Mn₂GaC MAX phase (P6₃/mmc, hexagonal), (0001) face, slab: large | RPBE | E_ad of O using RPBE -0.725 eV